Formula & System & Method & Remark & E(+1/0) − E$_{V}$, with E$_{V}$ of Si$_{0.75}$Ge$_{0.25}$ [eV] & CTL (+1/0) depth below the Si$_{0.75}$Ge$_{0.25}$ CBM [eV] & (+1/0) charge transition level above the VBM of amorphous SiO$_{2}$ [eV] & Thermodynamic transition level (+1/0), energy below the conduction band minimum of amorphous SiO$_{2}$ [eV] \\
\hline
V_Si near the interface of SiO$_{2}$ on a strain-relaxed Si$_{0.75}$Ge$_{0.25}$(001) substrate & 1.2 Å into the Si0.75Ge0.25 from interface 1, at a site bonded to 1 Ge + 1 O + 2 Si & HSE & one site in one model; includes a wider rearrangement of the stack; the carrier is trapped on other atoms nearby; its rebonding leaves an atom further out short of a bond; this method missed its lab check & 0.00 & 1.00 & 4.16 & 3.31 \\